Computed values

Li$_3$LaBi$_2$S$_6$ (space group C2/m, #12) by r2SCAN => effective electron mass at 4° to the ab-plane normal 3.5 m0, electron effective mass perpendicular to that direction 0.51 m0
HfNbMn (space group I4mm) by r2SCAN => average Bader volume of Hf 15.7 Å^3, average Bader volume of Nb 17.8 Å^3, average Bader volume of Mn 16.1 Å^3
SrZrPt$_2$Zn$_2$ (space group P$\bar{3}$m1, #164) by r2SCAN => color coordinate L* 80, CIE a* 0.00, color parameter b* 9, CIE 1976 a,b chroma 9
KUO$_2$(NO$_3$)$_3$ (space group C2/c, #15) by r2SCAN => c-axis hole effective mass 7.4 m0
K$_2$NiCl$_4$ (space group I4/mmm, #139) by r2SCAN+U+rVV10 => C$_{11}$ 59.7 GPa, C$_{12}$ 13.2 GPa, C$_{13}$ 17.0 GPa, C$_{33}$ 57.6 GPa, C$_{44}$ 7.5 GPa, C$_{66}$ 17.9 GPa
CsNpO$_4$ (space group P4/mmm, #123) by r2SCAN => average Bader volume of Cs 36.1 Å^3, average Bader volume of Np 13.4 Å^3, average Bader volume of O 16.2 Å^3
Sr$_3$Zn$_3$Bi (space group P6$_3$/m, #176) by r2SCAN => wavelength at the reflectance minimum 480 nm, minimum reflectance of the dip 45 %
CsTlGa$_2$Cl$_8$ (space group R$\bar{3}$, #148) by r2SCAN+rVV10 => electron occupation of the 5p subshell per cesium atom 6.0, occupied Cs 5p band centre relative to the VBM -5.95 eV, electron occupation of the 6s subshell per thallium atom 2.0, occupied Tl 6s band centre relative to the VBM -2.45 eV, electron occupation of the 6p subshell per thallium atom 0.6, electron occupation of the 4s subshell per gallium atom 0.9
PdGe3Te4 (space group Imm2) by r2SCAN+rVV10 => ΔH$_f$ -0.08 eV atom⁻¹
Sr$_3$As$_{14}$ (space group P2$_1$/c, #14) by r2SCAN+rVV10 => effective mass of electrons 0.69 m0
ordered K$_2$AuSb$_{0.5}$P$_{0.5}$ (space group Amm2, #38) by r2SCAN+rVV10 => hole effective mass along the a axis 1.6 m0, c-axis hole effective mass 1.6 m0, m$_h$* (∥ b) 3.7 m0
Y$_7$Au$_2$S$_2$ (space group Imm2, #44) by r2SCAN => electron occupation of the 4d subshell per yttrium atom 2.1, yttrium 4d band centre (filled states only, Fermi level at zero) -2.01 eV, electron occupation of the 5d subshell per gold atom 9.5, gold 5d band centre (filled states only, Fermi level at zero) -5.25 eV, electron occupation of the 3p subshell per sulfur atom 4.7, sulfur 3p band centre (filled states only, Fermi level at zero) -5.04 eV
CoAm$_2$(SO$_4$)$_2$(TeO$_3$)$_2$ (space group P$\bar{1}$, #2) by r2SCAN+U => electron effective mass at 26° from [11$\bar{1}$] 20 m0, electron effective mass at 19° from [011] 28 m0
SrZn(AsO4)(OH) (space group P212121) by r2SCAN => atomic volume 11.9 Å³/atom
PaPuVO6 (space group P-31c) by r2SCAN => m$_h$* (ab plane) 11 m0, c-axis hole effective mass 3.8 m0
USc$_{3}$Rb$_{3}$S$_{8}$ (space group R-3m, rhombohedral) by r2SCAN+rVV10 shifted to the HSE06 gap => refractive index perpendicular to the c axis at 589 nm 2.39, n$_c$(589 nm) 2.13